r²SCAN run on Ba2AgO3 (Immm) finished: lowest optical phonon frequency at Γ (imaginary shown as negative) = 83.61 cm^-1
OFR2 run on MgZr2Ti (P4/mmm) finished: formation energy per atom = -0.01 eV/atom
GGA-PBEsol run on ordered Sn0.4Ge0.2Si0.4 (R-3m), biaxial ε∥ = +0.8%, (0001) plane finished: mean atomic volume = 26.2 Å^3/atom
HISS+SOC run on NaSbSe3 (C2/m) finished: theoretical lowest direct bandgap = 2.178 eV